Calculations on O-site Cl in double perovskite Ba₂MgMoO₆ (site fraction 1/24) with r2SCAN yield a ⟨dNN⟩ (dopant site, 2-fold coordination) of 2.340 angstrom and a relative change in volume per atom of 3.377 %.